An O atom (bonded to 1 In, 1 Ga and 2 Zn; 3.61 Å from the defect) at interstitial H (charge -1; as H on metal; nearest metals Zn at 1.7 Å, In at 1.9 Å, Zn at 2.9 Å, In at 2.9 Å and In at 3.4 Å) in low-density a-InGaZnO4 (ρ = 5.53 g/cm³) was studied in HSE06 on r²SCAN geometries (remark: such values missed their lab check; a learned potential made the glass; usually not the lowest form at this charge), where its ¹⁷O C_Q equals -3.81 MHz.